Calculated properties

HCN adsorbate on the mixed molybdenum/nitrogen termination of beta-Mo$_{2}$N(001) | r2SCAN+rVV10//rev-vdW-DF2 (remark: the same calculation in rev-vdW-DF2 missed its lab check) | adsorption energy (negative if bound) -2.56 eV | formation energy (against CH4(g), NH3(g) and H2(g)) 1.03 eV
amorphous In-Ga-Zn oxide (In:Ga:Zn = 5:1:3), O atom (bonded to 2 In and 2 Zn at 1.91 to 2.34 Å), defect-free, quenched sample 4 | r2SCAN (remark: such values missed their lab check; a learned potential made the glass) | quadrupole coupling C_Q of ¹⁷O 3.99 MHz | field-gradient asymmetry η 0.47
Hf(NMe2)4 adsorbed on Ru(0001), with a full layer of H in fcc hollows, coverage 0.99 per nm², intact | r2SCAN+rVV10 (remark: partly dissociated, with a bond stretched by over 18%; a bond of the surface opens) | shortest bond from adsorbate Hf to surface Ru 3.09 Å | shortest bond from adsorbate N to surface H 1.03 Å | largest change in Hf-N bond length on adsorption 0.482 Å | largest change in C-N bond length on adsorption 0.027 Å | largest change in C-H bond length on adsorption -0.012 Å
single Cu adatom on α-cristobalite SiO2(101) with 4.9 single silanols per nm², unreacted adsorbed state | r2SCAN+rVV10 (remark: this method missed its lab check) | binding energy against the free atom (positive if bound) 0.68 eV
ordered Hf$_{0.5}$Zr$_{0.5}$O$_{2}$ [Pc, #7], Fe on the Hf site, polar orthorhombic phase, Hf and Zr in alternate (001) planes, charge -1, spin 5/2, about C1 symmetry, nucleus: Fe with 6 O at 1.97 to 2.23 Å, part of the defect and with the most spin | HSE06 (remark: transition-metal guests' couplings missed their lab check; the orbital term is left out, and may be large) | principal ⁵⁷Fe hyperfine value (smallest in size) -20.7 MHz | principal ⁵⁷Fe hyperfine value (middle in size) -20.9 MHz | principal ⁵⁷Fe hyperfine value (largest in size) -21.1 MHz | core-polarization part of the isotropic ⁵⁷Fe hyperfine coupling -30.1 MHz
interstitial O in amorphous Ga-Zn oxide (Ga:Zn = 5:1), at a site where it rests at charge 0 as a peroxide ion, with O bonded to Ga at 1.89 Å, and O bonded to Ga at 1.93 Å, Ga at 1.96 Å, Fermi level at the conduction band minimum, against ½O2 | r2SCAN (remark: a learned potential made the glass; not checked against measurements, and a related check on crystals missed; a single hole may be bound too weakly; one site in one model) | formation energy (charge -1) 0.02 eV
anatase cell of 16 TiO$_{2}$ units with 2 Ga and 1 W occupying Ti positions, most stable ordering identified (P$\bar{4}$m2), optimized at zero stress, undistorted anatase axes labeled so that a ≤ b | PBEsol on r2SCAN+rVV10 geometries (remark: this method missed its lab check) | optical permittivity along a 6.42 | optical permittivity along b 6.42 | optical permittivity along c 5.93
4H-SiC [P6$_{3}$mc, #186], complex formed by a Si vacancy and the O interstitial, 4H polytype, charge -1, spin 1/2, on the hexagonal site of Si, about Cs symmetry, nucleus: C with 4 Si at 1.88 to 1.90 Å, 2.87 Å from the atom with the most spin | HSE06 | isotropic ¹³C hyperfine coupling a 12.8 MHz | axial ¹³C hyperfine coupling b (A∥ = a + 2b) 2.79 MHz | net spin on the atom (in its Voronoi cell) 0.026 electrons | net s spin on the atom (in its PAW sphere) 0.002 electrons | net p spin on the atom (in its PAW sphere) 0.013 electrons
the reaction TaBr5(g) + 3/2 Si3H8(g) → TaSi2(s) + 5/2 SiBr2(g) + 6 H2(g) | r2SCAN+rVV10//rev-vdW-DF2 (remark: this method missed its lab check, putting depositions too far uphill) | electronic reaction energy 2.20 eV | reaction free energy with each gas at 1 bar (200 °C) -1.45 eV | reaction free energy with each gas at 1 bar (300 °C) -2.13 eV | reaction free energy with each gas at 1 bar (400 °C) -2.82 eV
star-C4 adsorbed on Al/Ir-terminated IrAl(110), star-C4: three bare carbon atoms around a fourth | rev-vdW-DF2 | shortest bond from adsorbate C to surface Al 2.00 Å | shortest bond from adsorbate C to surface Ir 1.85 Å | longest C-C bond length within the adsorbate 1.48 Å
amorphous In-Ga-Zn oxide (In:Ga:Zn = 1:3:6), Zn atom (bonded to 4 O; 3.33 Å from the defect) at interstitial H (charge -1; as H on metal; nearest metals Zn at 1.7 Å, In at 1.8 Å, In at 2.7 Å, Zn at 3.3 Å and In at 3.4 Å) | r2SCAN (remark: such values missed their lab check; a learned potential made the glass; usually not the lowest form at this charge) | quadrupole coupling C_Q of ⁶⁷Zn 31.8 MHz | field-gradient asymmetry η 0.15
amorphous MoO3 with 4.1 OH per nm² (a model of molybdenum's native oxide), MoCl5 adsorbed on a full inhibitor layer of butanethiol (bound by BuSH + OH* → C4H9S* + H2O; 4.1 per nm²), 1.46 nm² cell, gas at 10 Pa | transition-state theory on rev-vdW-DF2//r2SCAN+rVV10 (remark: not checked against measurements; one patch of a glass that a learned potential made; with estimated vibrations) | log10 of the equilibrium fractional coverage by the intact molecule, ignoring reactions (400 °C) -8.4
dicobalt hexacarbonyl tert-butylacetylene adsorbed on bare Rh(111), coverage 1.01 per nm², intact | r2SCAN+rVV10 (remark: this method missed its lab check; at best metastable, as a reacted form is lower in r2SCAN+rVV10) | adsorption energy (negative if bound) -5.02 eV
NiSi2 [Fm-3m], free-standing 4.04 nm thick (111) film, 39 atomic layers, both faces Si-terminated and cut 0.78 Å above the next Ni layer, 300 K, current along [10-1], by projection on atomic spheres | r2SCAN | share of the ballistic conductance carried by surface states (over 75% of their weight within 5 Å of the surface) 11 %
ZnO (P63mc) with H on 2.08% of the O sites (8.8×10²⁰ cm⁻³), periodic array of neutral dopants, at the undoped r2SCAN lattice, site symmetry 3m, no spin-orbit coupling | HSE06 on r2SCAN geometries (remark: not checked against measurements; another form is close in energy, and other methods may prefer it) | Fermi level above the conduction band edge 0.885 eV
gaseous N,N'-diisopropyl-N'',N''-dimethylguanidine (Hguan), N atom (bonded to 2 C), in the isolated-molecule limit | RPBE ΔSCF on r2SCAN+rVV10 geometries | core-level N 1s binding energy (from the vacuum level, calibrated to one measured line) 402.56 eV | core-level N 1s binding-energy shift (relative to N bonded to 3 H in gaseous NH3) -2.96 eV
gas-phase dissociative ionization e⁻ + InMe(OAc) → In(OAc)⁺ + CH3 + 2 e⁻ | B2GP-PLYP-D3(BJ)//ωB97X-D3(BJ) (remark: not checked against measurements) | thermochemical threshold energy at 0 K 9.47 eV
t-phase HfO$_{2}$ (space group P42/nmc), coherent with the (111) plane of the polar phase at -3% biaxial strain, in its own most stable orientation | PBEsol (remark: the same calculation in r2SCAN+rVV10 missed its lab check; the tetragonal cell is distorted, and is tetragonal only on average) | mean static permittivity (at fixed strain) 21.0 | static permittivity normal to the film (at fixed strain, with its fourfold axis at about 55° to the film's normal) 11.9 | lowest principal static permittivity (at fixed strain) 11.8 | middle principal static permittivity (at fixed strain) 16.7 | highest principal static permittivity (at fixed strain) 34.5
gas-phase dissociative ionization e⁻ + MoF5(SMe) → MoF5⁺ + SMe + 2 e⁻ | PBE0-D3(BJ)//ωB97X-D3(BJ) (remark: not checked against measurements) | thermochemical threshold energy at 0 K 11.39 eV
Lu$_{2}$Ni$_{3}$Si$_{5}$ [Ibam, #72], r2SCAN-relaxed structure, c < a < b | PBEsol + Boltzmann transport with a constant mean free path (remark: not checked against measurements) | transverse orbital magnetoresistance Δρ/ρ (averaged over three axes, with field times mean free path at 100 T nm) 4.7 % | transverse orbital magnetoresistance Δρ/ρ (averaged over three axes, with field times mean free path at 1000 T nm) 100 % | longitudinal orbital magnetoresistance Δρ/ρ (averaged over three axes, with field times mean free path at 100 T nm) 2.1 % | longitudinal orbital magnetoresistance Δρ/ρ (averaged over three axes, with field times mean free path at 1000 T nm) 33 %
Σ99 (771)[1-10] symmetric tilt grain boundary in diamond-cubic Ge | HSE06 (remark: from thin grains and few k-points, so it can be tenths of an eV off; a lower structure may exist; may depend on the cell's size) | computed band gap 0.26 eV | highest occupied level relative to the bulk valence band maximum -0.01 eV | lowest empty level relative to the bulk conduction band minimum -0.47 eV
L12 Al$_{3}$Sc, W on the Al site | RPBE (remark: not checked against measurements) | lowest principal value of the elastic dipole (positive if it expands the crystal) -0.2 eV | middle principal value of the elastic dipole (positive if it expands the crystal) -0.2 eV | highest principal value of the elastic dipole (positive if it expands the crystal) 3.9 eV
O-precovered W(110) (θ = 0.5 ML, threefold hollows, 2×1 structure), reaction HfCl4 → HfCl3* + Cl*, in-plane cell area 1.13 nm² | r2SCAN+rVV10 (remark: not checked against measurements) | reaction energy (from the separated reactants to the adsorbed products) -2.35 eV
gas-phase reaction BMe2Et → BHMe2 + C2H4 | ωB97M(2)//ωB97M-V (remark: the same calculation in ωB97M-V missed its lab check) | activation enthalpy at 298 K (one step) 149.2 kJ/mol